First-principles data

EAM (force field) predicts that CoPt₈(100) [I4/mmm] (4.1 Å thin film) has a surface energy σ of 2.69 J/m².
GAM predicts that the (100) surface of LiBaGaP2 [C2/m] (10.8 Å film) (remark: doubtful: it includes the strain energy of another functional's geometry) has a surface energy σ of 0.79 J/m².
WC gives Ge₂Te₃(11-20) [R-3m] (4.1 Å thin film) (remark: doubtful: it includes the strain energy of another functional's geometry) a surface energy σ of 0.31 J/m².
HSE06 predicts that CrNi₅(10-10) [P-62m] (7.4 Å thin film) (remark: doubtful: it includes the strain energy of another functional's geometry) has a surface energy σ of 1.56 J/m².
PBEsol gives MgSc₃In(110) [Cmcm] (9.1 Å thin film) a surface energy σ of 1.39 J/m².
HSEsol gives Y₃PtPd₂Sn₃(10-10) [P-62m] (12.9 Å thin film) (remark: doubtful: it includes the strain energy of another functional's geometry) a surface energy σ of 1.47 J/m².
HSE06 gives W₄Cr₅(100) [I4/mmm] (8.9 Å thin film) (remark: doubtful: it includes the strain energy of another functional's geometry) a surface energy σ of 3.94 J/m².
PET-OMAD-S (machine-learned potential) gives Ba₉In₄(101) [I4/m] (16.2 Å thin film) a surface energy σ of 0.30 J/m².
PBEsol+D3 gives NaAgC₂(110) [P4/mmm] (15.8 Å thin film) (remark: doubtful: it includes the strain energy of another functional's geometry) a surface energy σ of 0.41 J/m².
rVV10+SOC gives Mg₂Tl(10-10) [P-62m] (21.1 Å thin film) a surface energy σ of 0.63 J/m².
PET-OMat-S (machine-learned potential) predicts that the (001) surface of CoCu3Sn6 [P21/c] (4.6 Å film) has a surface energy σ of 0.65 J/m².
PBEsol gives Ga₃Al₂N₂P₃(100) [I-4m2] (5.4 Å thin film) (remark: doubtful: the cells may differ in a second way, such as a distortion that only some of them made, so their differences needn't come from the stated change) a surface energy σ of 1.05 J/m².
r2SCAN+D3(BJ)+SOC gives the (001) surface of Mg5YAg6 [P2/m] (7.1 Å film) a surface energy σ of 1.17 J/m².
HSE06 predicts that Sc₅Ru₄Rh(110) [P4/mmm] (4.5 Å thin film) (remark: doubtful: it includes the strain energy of another functional's geometry) has a surface energy σ of 2.02 J/m².
PBEsol predicts that AgAuCuSn(11-20) [P3m1] (8.4 Å thin film) has a surface energy σ of 0.86 J/m².
r2SCAN+D3(BJ)+SOC gives IrRh₄Al₅(101) [P4/mmm] (11.7 Å thin film) (remark: doubtful: it includes the strain energy of another functional's geometry) a surface energy σ of 3.22 J/m².
r²SCAN predicts that the (110) surface of HfCoNiGa [F-43m] (4.2 Å film) has a surface energy σ of 1.96 J/m².
PBEsol gives ScAgF₄(110) [P2₁/c] (9.7 Å thin film) a surface energy σ of 0.40 J/m².
HSE06 gives In₃Ga₂PSb₄(100) [Imm2] (8.8 Å thin film) (remark: doubtful: it includes the strain energy of another functional's geometry) a surface energy σ of 0.41 J/m².
r²SCAN gives Fe₃Ga₂(10-11) [R-3m] (16.7 Å thin film) a surface energy σ of 1.63 J/m².
rev-vdW-DF2 predicts that SrCuGaN(100) [P4/nmm] (11.2 Å thin film) (remark: doubtful: it includes the strain energy of another functional's geometry) has a surface energy σ of 1.10 J/m².
vdW-DF3-opt2 gives the (100) surface of Cd2HgS2Se [Cmc21] (18.9 Å film) (remark: doubtful: it includes the strain energy of another functional's geometry) a surface energy σ of 0.45 J/m².
r2SCAN+rVV10 gives Ti₂CSb(11-20) [R-3m] (8.0 Å thin film) a surface energy σ of 1.95 J/m².
r²SCAN gives AmOCl(101) [P4/nmm] (10.2 Å thin film) a surface energy σ of 0.88 J/m².